the (100) YTeF surface (P4/nmm, tetragonal) (thickness t = 12.2 Å) was studied in PBE0@PBE, where its ionisation energy equals 5.30 eV. Within GGA-PBE, a Ge3SSeTe(010) slab (Cm) (8.0 Å thick film) is found to have an ionisation energy of 4.94 eV. The (10-10) surface of wurtzite AlAs (P63mc) (10.5 Å film) was studied in GGA-PBE, where its ionisation energy equals 5.34 eV. In experiments on AlAs (F-43m), the ionisation energy is 6 eV. the (0001) ordered Sn<sub>0.5</sub>Ge<sub>0.5</sub> surface (R-3m, rhombohedral) (H-terminated 21.5 Å slab) was studied in GGA-PBE, where its ionisation energy equals 4.63 eV. the (001) LiAgF<sub>4</sub> surface (P2<sub>1</sub>/c, monoclinic) (thickness t = 12.1 Å) was studied in GGA-PBEsol, where its ionisation energy equals 8.40 eV. Within HSE06@PBE, a sheet of BN (Fmm2) (5 layers) is found to have an ionisation energy of 6.68 eV. A 2D sheet of Sn2AsBr (Pmn2_1) (1L) was studied in DFT-LDA, where its ionisation energy equals 5.38 eV. the (100) columbite TiO<sub>2</sub> surface (thickness t = 9.2 Å) was studied in DFT-LDA, where its ionisation energy equals 7.97 eV. Measurements on TiO2 (phase not stated) find an ionisation energy of 7.3 eV.